β-CdH$_2$O$_2$ by DFT-r2SCAN -> electron effective mass m* 0.33 m0
MgZn3O4 [Amm2] by SCAN -> electron effective mass m* 0.25 m0
ordered Mg$_{0.5}$Zn$_{0.5}$Sn$_{0.5}$Ge$_{0.5}$O$_3$ [R3] by DFT-PBEsol -> electron effective mass m* 0.25 m0
ordered AlTe$_{0.5}$Se$_{0.5}$ [R3m] by r2SCAN+rVV10 -> electron effective mass m* 0.41 m0